Simulation summary

When (0001)-oriented wurtzite AlN between shorted (111)-oriented platinum electrodes (8 cation planes thick, fcc Pt strained to fit the film, abrupt single-domain model, with 1/3 N removed and 1/3 O added for each outermost cation at its top interface) is calculated with r2SCAN+rVV10 (remark: not checked against measurements; an electrode reconstructed), the shift in the average of the top and bottom electron barriers on switching the polarization from down to up is -0.37 eV, the [E(P↑) − E(P↓)]/A is 0.27 J m-2 and the voltage on the top electrode that equalizes the depths of the two ferroelectric wells, to first order is -0.10 V.
When the short-circuited Ru(0001)/Pca2_1-ZrO2(111)/Ru(0001) heterostructure (6 cation planes thick, hcp Ru strained to fit the film, abrupt single-domain model, polarization counted from cubic fluorite, with 1/2 O removed and 1/2 F added for each outermost cation at its top interface) is calculated with r2SCAN+rVV10 (remark: not checked against measurements), the shift in the average of the top and bottom electron barriers on switching the polarization from down to up is 0.02 eV, the [E(P↑) − E(P↓)]/A is -0.11 J m-2 and the voltage on the top electrode that equalizes the depths of the two ferroelectric wells, to first order is 0.16 V.
When a wurtzite AlN(0001) capacitor with Ru(0001) electrodes under short-circuit boundary conditions (8 cation planes thick, hcp Ru strained to fit the film, abrupt single-domain model, with 2/3 N added for each outermost cation at its top interface) is calculated with PBEsol on r2SCAN+rVV10 geometries (remark: not checked against measurements), the shift in the average of the top and bottom electron barriers on switching the polarization from down to up is 0.55 eV and the [E(P↑) − E(P↓)]/A is -1.46 J m-2.
We ran RPBE on r2SCAN+rVV10 geometries on a short-circuited TiN(111)/ZrO2(001)/TiN(111) capacitor with a polar Pca2_1 film and Ti-terminated electrodes (8 cation planes thick, rock-salt TiN strained to fit the film, abrupt single-domain model, polarization counted from cubic fluorite, with 1/2 F added for each outermost cation at its top interface) (remark: not checked against measurements; a band edge is near the Fermi level in r2SCAN+rVV10, so carriers may spill into the film; electrons in the film probably pin an interface's barrier) and found that its shift in the average of the top and bottom electron barriers on switching the polarization from down to up is 0.31 eV.
We ran PBEsol on r2SCAN+rVV10 geometries on the short-circuited CoSi2/o-Hf0.5Zr0.5O2/CoSi2 heterostructure (polar Pca2_1 phase, Si-terminated electrodes, all layers (001)-oriented) (8 cation planes thick, ordered alloy, fluorite-type CoSi2 strained to fit the film, abrupt single-domain model, polarization counted from cubic fluorite, with 1/2 N added for each outermost cation at its top interface) (remark: not checked against measurements; the electrode is strained by up to 5.1%) and found that its shift in the average of the top and bottom electron barriers on switching the polarization from down to up is -0.14 eV and its [E(P↑) − E(P↓)]/A is 0.57 J m-2.
We ran TASK on r2SCAN+rVV10 geometries on a short-circuited capacitor of tetragonal P4mm PbZr0.5Ti0.5O3(001) with TiC(001) electrodes (16 cation planes thick, ending in (Zr,Ti)O2 below and PbO above, ordered alloy, rock-salt TiC strained to fit the film, abrupt single-domain model) (remark: not checked against measurements; the electrode is strained by up to 7.7%; carriers spilled into the film in r2SCAN+rVV10, so barriers and fields reflect a pinned band edge, not the interface) and found that its shift in the average of the top and bottom electron barriers on switching the polarization from down to up is -0.43 eV.